Simulation summary

clean Al(110) surface after addition of 4.4 O/nm², recoil ejection of O from the surface, outermost surface O, 2-fold coordinated to Al, one run after a 10.63 eV kick straight out along the normal, lateral cell area 0.90 nm², 0 K / r²SCAN molecular dynamics / elevation of O relative to its starting height at an elapsed time of 62.41 fs: 3.57 Å / elevation of O relative to its starting height at an elapsed time of 79.08 fs: 4.06 Å / elevation of O relative to its starting height at an elapsed time of 100.08 fs: 4.56 Å